DFT results

Task: estimate the SG4 result for ordered Rb0.5Na0.5MgSb in #99.
Answer: bulk modulus B 19 GPa